Computed values

| crystal | space group | case | theory | result |
|---|---|---|---|---|
| tetragonal Pd₄NiPt₄ | I4/mmm | - | EAM (force field) | G_Hill 68.00 GPa; Hill-averaged Young's modulus 187.8 GPa; elastic stiffness constant C11 366.7 GPa; elastic stiffness constant C12 186.3 GPa; elastic stiffness constant C13 235.1 GPa; elastic stiffness constant C33 324.3 GPa |
| In3BiTe4 | I4/mmm | neutral Bi vacancy, 32-atom cell | GGA-PBEsol | average DOS within approximately ±0.4 eV of the Fermi level 0.465 states/eV per atom |